DFT results

BaMn2PAs in I4mm, no. 107 was studied in v2-sregTM, where its near-Fermi-level density of states (DOS, window half-width ≈ 0.2 eV) equals 0.584 states/eV per atom, its spin polarisation near the Fermi level equals -17.25 % and its maximum local spin moment equals 1.771 Bohr magnetons.
L12 Pt3In in Pm-3m (+1.6% biaxial strain in the (111) plane) was studied in r²SCAN-L, where its near-Fermi-level density of states (DOS, window half-width ≈ 0.2 eV) equals 0.795 states/eV per atom, its Fermi velocity averaged over the Fermi surface equals 3.844 10⁵ m/s, its ΔE vs. the undeformed cell equals 6.775 meV/atom and its mean in-plane stress (negative in compression) equals 4.093 GPa.
Nb3Mo5 in Amm2, no. 38 was studied in PBEsol, where its near-Fermi-level density of states (DOS, window half-width ≈ 0.2 eV) equals 0.559 states/eV per atom, its Hill shear modulus equals 98.10 GPa, its Hill-averaged Young's modulus equals 259.4 GPa, its VRH Poisson's ratio equals 0.322, its longitudinal wave velocity of the polycrystalline aggregate equals 6.170 km/s and its transverse elastic wave velocity in the polycrystal equals 3.163 km/s.
PdAuPtSn2 in P3m1 (on the lattice of PdAuNiSn2) was studied in BLYP, where its near-Fermi-level density of states (DOS, window half-width ≈ 0.2 eV) equals 0.338 states/eV per atom.
FeNi2S4 in C2/m, no. 12 (at the lattice parameters of FeNi2Se4) was studied in optB86b-vdW, where its near-Fermi-level density of states (DOS, window half-width ≈ 0.2 eV) equals 0.745 states/eV per atom, its spin polarisation near the Fermi level equals -33.62 % and its maximum local spin moment equals 2.963 Bohr magnetons.
Ti3O in Cmcm, no. 63 was studied in PBEsol, where its near-Fermi-level density of states (DOS, window half-width ≈ 0.2 eV) equals 1.303 states/eV per atom.
SrRuO3 in I4/mcm (-1% biaxial strain in the (110) plane) was studied in r²SCAN+SOC, where its near-Fermi-level density of states (DOS, window half-width ≈ 0.2 eV) equals 0.249 states/eV per atom, its maximum local spin moment equals 1.415 Bohr magnetons and its max. abs. orbital moment on a single atom equals 0.031 Bohr magnetons. As measured, unstrained SrRuO3 (perovskite, Pnma) has an ordered moment of 1.4 μB (for Ru, neutron diffraction).
Sr2Li2CoO2S2 in I4/mmm, no. 139 was studied in PBEsol, where its near-Fermi-level density of states (DOS, window half-width ≈ 0.2 eV) equals 0.300 states/eV per atom, its spin polarisation near the Fermi level equals -70.02 % and its maximum local spin moment equals 1.623 Bohr magnetons.
Within HSE12, InB4N3As2 in R3m, no. 160 is found to have a near-Fermi-level density of states (DOS, window half-width ≈ 0.2 eV) of 0.014 states/eV per atom.
TaNi3Al2 in P4/mmm, no. 123 was studied in optPBE-vdW, where its near-Fermi-level density of states (DOS, window half-width ≈ 0.2 eV) equals 0.692 states/eV per atom.
Ca2PdZn2 in Immm, no. 71 was studied in r2SCAN, where its near-Fermi-level density of states (DOS, window half-width ≈ 0.2 eV) equals 0.531 states/eV per atom, its ħω_p (directional average) equals 4.755 eV and its product of resistivity and electron mean free path, averaged over directions equals 13.96 10⁻¹⁶ Ω m².
Within r2SCAN, CaVB4 in P6/mmm, no. 191 (at the lattice parameters of CaNbB4) is found to have a near-Fermi-level density of states (DOS, window half-width ≈ 0.2 eV) of 0.422 states/eV per atom, a ħω_p (directional average) of 3.931 eV, a Drude plasma frequency for light polarized in the basal plane of 4.376 eV, an ωp ∥ c of 2.837 eV, a product of resistivity and electron mean free path, averaged over directions of 12.55 10⁻¹⁶ Ω m² and a ρλ perpendicular to the c-axis of 10.60 10⁻¹⁶ Ω m².
HfRu2Ti in P4/mmm, no. 123 was studied in r2SCAN, where its near-Fermi-level density of states (DOS, window half-width ≈ 0.2 eV) equals 0.217 states/eV per atom, its ħω_p (directional average) equals 4.430 eV, its Drude plasma frequency for light polarized in the basal plane equals 4.403 eV, its ωp ∥ c equals 4.486 eV, its product of resistivity and electron mean free path, averaged over directions equals 18.88 10⁻¹⁶ Ω m² and its ρλ perpendicular to the c-axis equals 19.10 10⁻¹⁶ Ω m².
Within LDA, Mn4InAl in Cmmm, no. 65 is found to have a near-Fermi-level density of states (DOS, window half-width ≈ 0.2 eV) of 1.015 states/eV per atom.
rocksalt CdSe (biaxial ε∥ = +1%, (001) plane) was studied in r2SCAN, where its near-Fermi-level density of states (DOS, window half-width ≈ 0.2 eV) equals 0.160 states/eV per atom, its Fermi velocity averaged over the Fermi surface equals 3.048 10⁵ m/s, its ΔE vs. the undeformed cell equals 1.773 meV/atom and its mean in-plane stress (negative in compression) equals 1.207 GPa.
Within WC, SrAgBi in I41md, no. 109 is found to have a near-Fermi-level density of states (DOS, window half-width ≈ 0.2 eV) of 0.308 states/eV per atom.
CaTaP2 in R-3m, no. 166 was studied in LDA, where its near-Fermi-level density of states (DOS, window half-width ≈ 0.2 eV) equals 0.529 states/eV per atom and its Fermi velocity averaged over the Fermi surface equals 4.274 10⁵ m/s.
Within LDA, Mn4Fe2GeSi in P-4m2, no. 115 (at 8 GPa) (remark: doubtful) is found to have a near-Fermi-level density of states (DOS, window half-width ≈ 0.2 eV) of 0.409 states/eV per atom, a spin polarisation near the Fermi level of 80.03 % and a maximum local spin moment of 2.837 Bohr magnetons.
TaPd2 in Immm was studied in HSE06, where its near-Fermi-level density of states (DOS, window half-width ≈ 0.2 eV) equals 0.454 states/eV per atom and its Fermi velocity averaged over the Fermi surface equals 6.071 10⁵ m/s.
CaMg2PdPt in Cmcm, no. 63 was studied in MVS (remark: doubtful), where its near-Fermi-level density of states (DOS, window half-width ≈ 0.2 eV) equals 0.307 states/eV per atom.
Within HSE06, HfZrGa in P63/mmc, no. 194 is found to have a near-Fermi-level density of states (DOS, window half-width ≈ 0.2 eV) of 0.741 states/eV per atom, a Hill shear modulus of 58.96 GPa, a Hill-averaged Young's modulus of 151.4 GPa, a c11 of 195.2 GPa, a c12 of 108.7 GPa and a c13 of 61.67 GPa.
TiAl in Fd-3m, no. 227 was studied in r²SCAN+SOC, where its near-Fermi-level density of states (DOS, window half-width ≈ 0.2 eV) equals 0.897 states/eV per atom, its maximum local spin moment equals 1.097 Bohr magnetons and its max. abs. orbital moment on a single atom equals 0.010 Bohr magnetons.
ZrNi5 in Cmmm was studied in PBEsol, where its near-Fermi-level density of states (DOS, window half-width ≈ 0.2 eV) equals 1.008 states/eV per atom.
TaWMo2P4 in Fmm2, no. 42 was studied in vdW-DF2, where its near-Fermi-level density of states (DOS, window half-width ≈ 0.2 eV) equals 0.474 states/eV per atom.
Mo4CuAl3 in P3m1, no. 156 was studied in HISS+SOC, where its near-Fermi-level density of states (DOS, window half-width ≈ 0.2 eV) equals 0.500 states/eV per atom.
Within LDA, Sn4PbGeSi2 in Cm, no. 8 is found to have a near-Fermi-level density of states (DOS, window half-width ≈ 0.2 eV) of 0.075 states/eV per atom.
Within PBEsol, TaNbCo3Cu in R3m (+1.5% biaxial strain in the (0001) plane) is found to have a near-Fermi-level density of states (DOS, window half-width ≈ 0.2 eV) of 1.160 states/eV per atom, a ΔE vs. the undeformed cell of 7.695 meV/atom and a mean in-plane stress (negative in compression) of 6.500 GPa.
YZrIn in I4mm, no. 107 was studied in N12, where its near-Fermi-level density of states (DOS, window half-width ≈ 0.2 eV) equals 0.809 states/eV per atom and its Fermi velocity averaged over the Fermi surface equals 3.361 10⁵ m/s.
MgAgIn in F-43m, no. 216 was studied in optPBE-vdW, where its near-Fermi-level density of states (DOS, window half-width ≈ 0.2 eV) equals 0.422 states/eV per atom, its Fermi velocity averaged over the Fermi surface equals 10.48 10⁵ m/s, its Hill shear modulus equals 13.18 GPa, its Hill-averaged Young's modulus equals 36.20 GPa, its c11 equals 63.30 GPa and its c12 equals 39.93 GPa.
Within PBEsol, Pt5Al in P4/mmm, no. 123 is found to have a near-Fermi-level density of states (DOS, window half-width ≈ 0.2 eV) of 1.129 states/eV per atom, a Hill shear modulus of 71.24 GPa, a Hill-averaged Young's modulus of 195.7 GPa, a c11 of 395.3 GPa, a c12 of 153.8 GPa and a c13 of 224.0 GPa.
Within r2SCAN, Hf2TiN in Immm, no. 71 is found to have a near-Fermi-level density of states (DOS, window half-width ≈ 0.2 eV) of 0.497 states/eV per atom, a Fermi velocity averaged over the Fermi surface of 3.751 10⁵ m/s, a ħω_p (directional average) of 3.675 eV and a product of resistivity and electron mean free path, averaged over directions of 16.34 10⁻¹⁶ Ω m².
Within LDA, LiIrIn2 in Fm-3m, no. 225 is found to have a near-Fermi-level density of states (DOS, window half-width ≈ 0.2 eV) of 0.351 states/eV per atom and a Fermi velocity averaged over the Fermi surface of 9.185 10⁵ m/s.